DFT results

| Compound | Space group | Theory | Remark | Average electron effective mass [m0] |
|---|---|---|---|---|
| Mo$_{4}$Sn$_{3}$PbO$_{16}$ | R3 | DFT (PBEsol) | - | 4.17 |
| BaSr$_{2}$O$_{3}$ | P-3m1 | r2SCAN meta-GGA | - | 0.55 |
| Mg$_{2}$BeP$_{2}$ | P3m1 | WC | doubtful: the result may owe much to the strain of another method's geometry | 0.53 |
| Cs$_{2}$TeF$_{4}$Cl$_{2}$ | I4/mmm | AM05 | doubtful | 1.86 |